DFT results

Within HSE06, Sn2AsTe in R-3m is found to have a mean density of states in a window of roughly ±0.2 eV centred on EF of 0.495 states/eV per atom.
tetragonal tantalum sulfide (TaS4) in P4/mcc was studied in PBEsol (remark: without LO-TO splitting), where its maximum zone-center phonon frequency (no LO-TO splitting) equals 376 1/cm.
Within RPA@r²SCAN, tetragonal vanadium selenide (V2Se) in P4/nmm is found to have a ΔHf of -0.5 eV per atom.
Within HSE06, orthorhombic intermetallic LaYNiCu in Amm2 (remark: doubtful) is found to have an average Fermi velocity of 3.852 10⁵ m/s.
Heusler FeCo2Ge in Fm-3m was studied in MS0, where its theoretical energy gap equals 0.0 eV.
triclinic Zn4Al3GaAs4O4 in P1 was studied in PBEsol, where its theoretical energy gap equals 0.5 eV.
orthorhombic Hf2Ti2CN in Cmmm was studied in optB88-vdW, where its volume equals 14 Å^3/atom.
Within HSE06, tetragonal scandium niobium silicide (ScNb2Si) in P4/mmm (in the ScNb2Al lattice) (remark: without LO-TO splitting) is found to have a maximum zone-center phonon frequency (no LO-TO splitting) of 318 1/cm.
Within PBEsol, PtCuZn in I4mm is found to have a lowest q = 0 optical phonon frequency ν_opt (minus sign if imaginary) of 146.5 1/cm.
orthorhombic intermetallic Ta2NbW5 in Pmm2 was studied in PBEsol, where its mean density of states in a window of roughly ±0.2 eV centred on EF equals 0.796 states/eV per atom, its isotropic shear modulus μ (Hill approximation) equals 92.72 GPa, its E_Hill equals 249.4 GPa, its polycrystalline Poisson's ratio ν (Hill average) equals 0.345, its longitudinal sound velocity vl (polycrystalline) equals 4.777 km s⁻¹ and its polycrystalline transverse sound velocity equals 2.324 km s⁻¹.
Within PBEsol, tetragonal cesium beryllium phosphide (CsBe4P3) in P4/mmm (uniaxial [100] strain of +2%, laterally clamped) is found to have a lowest q = 0 optical phonon frequency ν_opt (minus sign if imaginary) of 69.70 1/cm.
tetragonal HfGeO4 in I41/a was studied in HSE06, where its theoretical lowest direct bandgap equals 6.335 eV.